BaMn2Ni2As3 (space group Cmc21); r²SCAN; calculated electronic band gap: 0.00 eV
SrCuAs (space group P63/mmc, No. 194); HSE; calculated electronic band gap: 0.54 eV
Ba3Si2B6O16 (space group P-1, No. 2); evGW0; calculated electronic band gap: 9.02 eV
NaAlF4 (space group Cmcm, No. 63); r²SCAN; calculated electronic band gap: 7.74 eV